Calculated properties

Formula  System  Theory  Remark  Forward-switching intrinsic E_c, from the steepest gradient of the energy–polarization path [MV/cm]  Intrinsic E_c from the steepest slope of the path (backward) [MV/cm]
wurtzite Al0.67Sc0.33N with B on 16.7% of the cation sites  stress-free, one quasi-random Al24Sc16B8N48 cell, uniform polarization reversal through the layered hexagonal structure  DFT-LDA  the same calculation in r2SCAN+rVV10 missed its lab check; real films switch at far lower fields  28.6  15.0
ferroelectric orthorhombic phase of HfO2 with 12.5% Ce on cation sites, the dopants in a cluster of adjacent sites  mechanically free Hf28Ce4O64 cell, single-domain switching by way of Pbcm, oxygen traversing the cation layers  DFT (PBEsol)  the same calculation in r2SCAN+rVV10 missed its lab check; real films switch at far lower fields  18.7  19.1
polar o-HfO2 co-doped on the cation sublattice with La (6.25%) and Ta (6.25%)  σ = 0, Hf28La2Ta2O64 SQS (one configuration), homogeneous P reversal through Pbcm, O anions traversing the metal planes  r2SCAN meta-GGA  the same calculation in r2SCAN+rVV10 missed its lab check; real films switch at far lower fields  18.5  17.6
La–Y co-doped polar o-phase ZrO2 (Pca2_1) with La on 3.12% and Y on 3.12% of cation sites, compensated by vacancies on 1.56% of O sites  σ = 0, Zr30LaYO63 SQS (one configuration), homogeneous P reversal through Pbcm, O anions traversing the metal planes  DFT (PBEsol)  the same calculation in r2SCAN+rVV10 missed its lab check; real films switch at far lower fields  14.8  15.1
polar orthorhombic (Pca21) ZrO2 with Gd on 6.25% of the cation sites and compensating vacancies on 1.56% of the O sites  (111) film at +1% biaxial strain, one quasi-random Zr30Gd2O63 cell, uniform polarization reversal through the tetragonal structure  DFT-LDA  the same calculation in r2SCAN+rVV10 missed its lab check; the tetragonal structure is distorted; real films switch at far lower fields  8.2  7.8
wurtzite GaN with Sc on 8.33% of the cation sites  (0001) film at 0% biaxial strain, one quasi-random Ga44Sc4N48 cell, uniform polarization reversal through the layered hexagonal structure  r2SCAN meta-GGA  the same calculation in r2SCAN+rVV10 missed its lab check; real films switch at far lower fields  40.6  40.7
La–Ga co-doped polar o-phase Hf0.5Zr0.5O2 (Pca2_1) with La on 3.12% and Ga on 3.12% of cation sites, compensated by vacancies on 1.56% of O sites  σ = 0, Hf15Zr15LaGaO63 SQS (one configuration), homogeneous P reversal through Pbcm, O anions traversing the metal planes  r2SCAN meta-GGA  the same calculation in r2SCAN+rVV10 missed its lab check; real films switch at far lower fields  16.6  16.0
polar orthorhombic (Pca21) Hf0.5Zr0.5O2 with Fe on 18.8% of the cation sites and compensating vacancies on 4.69% of the O sites  stress-free boundary conditions, one quasirandom Hf13Zr13Fe6O61 simulation cell, whole-cell polarization switching that swaps polar and spacer layers  r2SCAN meta-GGA  the same calculation in r2SCAN+rVV10 missed its lab check; an electronic state is unsure; real films switch at far lower fields  12.9  5.2
orthorhombic ZrO2 (Pca21, No. 29) with 6.25% of its cations replaced by Y, one (001) cation plane being filled before the adjacent one is started, and 1.56% of its O sites left vacant to balance the charge  stress-free Zr30Y2O63 supercell, uniform ferroelectric switching through the tetragonal phase  r2SCAN meta-GGA  the same calculation in r2SCAN+rVV10 missed its lab check; real films switch at far lower fields  5.1  5.1
indium-doped wurtzite Al0.67Sc0.33N (4.17% of cation sites)  fully relaxed, one Al30Sc16In2N48 SQS, uniform switching through the layered hexagonal (P6_3/mmc) structure  r2SCAN+rVV10  this method missed its lab check; real films switch at far lower fields  13.2  13.5
polar o-Hf0.5Zr0.5O2 co-doped on the cation sublattice with Y (12.5%) and Nb (12.5%)  σ = 0, Hf12Zr12Y4Nb4O64 SQS (one configuration), homogeneous P reversal through Pbcm, O anions traversing the metal planes  DFT (PBEsol)  the same calculation in r2SCAN+rVV10 missed its lab check; real films switch at far lower fields  15.3  15.9
w-GaN with 41.7% Sc on the cation sublattice, ordered as complete columns parallel to c  stress: 0, cell: Ga28Sc20N48, polarization switching: homogeneous, path: via layered hexagonal  DFT-LDA  the same calculation in r2SCAN+rVV10 missed its lab check; real films switch at far lower fields  14.9  14.9